Computed values

Formula; Space group; System; Functional; Remark; Result
Hf2MoTi2S5Se5; Cm; -; DFT-r2SCAN; doubtful: it includes the strain energy of another functional's geometry; formation energy per atom -1.33 eV atom⁻¹
(100) SnIn₂ZnSb₄ surface; No. 121; 12.8 Å film; DFT (LDA); -; ionization potential 4.90 eV
NbMo2S2Se4; Cm; -; DFT-r2SCAN; doubtful: it includes the strain energy of another functional's geometry; formation energy per atom -0.90 eV atom⁻¹
ZnLiKTe₂; No. 12; -; SevenNet-0 (machine-learned potential); -; "VRH shear modulus G 7.26 GPa; aggregate Young's modulus Y (VRH) 19.41 GPa; ν_VRH 0.337; longitudinal sound velocity vl (polycrystalline) 2.724 km/s; S-wave velocity of the polycrystalline material 1.350 km/s; θD from the mean sound velocity 144.3 K"
(100) Sn₂Te₅ surface; No. 12; 11.7 Å film; HISS; -; ionization potential 5.18 eV
Sn2GeSi; Pm; (010) surface, 14.8 Å film, hydrogen-capped; DFT-HSE06; -; theoretical lowest direct band-gap energy E_dir 1.153 eV
Zn₆Pt₅; No. 71; neutral oxygen interstitial defect, 33-atom cell; optB88-vdW; -; electronic density of states near the Fermi level (within about 0.4 eV) 0.249 states/eV per atom
Mo₉NbTa₂; No. 71; -; DFT-PBEsol; -; bulk modulus 262 GPa
AlIn₃As₂Sb₂; No. 25; silicon-for-arsenic substitution (next to 4 In), 1 in 8; DFT-PBEsol; -; energy of substitution 1.24 eV
BaCdOPo; P63mc; (11-20) surface, 4.5 Å film; DFT-r2SCAN; -; theoretical lowest direct band-gap energy E_dir 2.388 eV
CrFCl₂; No. 71; bromine-for-chlorine substitution, 1 in 16; MVS; -; "total spin moment ms of the cell 0.000 μ_B; largest on-site spin moment 2.923 μ_B"
TiUCsTe₅; No. 51; -; PET-OMat-S (machine-learned potential); -; formation energy per atom -0.82 eV atom⁻¹